Simulation summary

monoclinic ZrO2, Zr vacancy defect (Vac_{Zr}), charge -4, atom: Zr with 7 O at 1.95 to 2.41 Å, 3.2 Å from the defect by HSE06 ΔSCF on r2SCAN geometries (remark: such values missed their lab check, which had only other elements) → Zr 3d core-level shift relative to the perfect crystal -1.07 eV